At the r2SCAN+rVV10 level, the band of the N-C stretch of CH2 bonded to C and N (mixed with the N-C stretch of CH3 bonded to N; 2 modes per cell) at the reacting site after the step N-H* + Hf(NEtMe)4 → N-Hf(NEtMe)3* + HNEtMe on α-cristobalite SiO2(101) surface with 4.9 NH2/nm² (1.6 nm² cell) (remark: such values missed their lab check in r2SCAN+rVV10; one of several forms of this termination; the product may have lower forms) shows a harmonic wavenumber of the lowest mode in the band of 1169 cm-1, a maximum harmonic wavenumber among the band's modes of 1180 cm-1, a harmonic frequency ω seen with the IR field perpendicular to the surface plane of 1170 cm-1 and a band position (harmonic, electric vector parallel to the surface) of 1175 cm-1.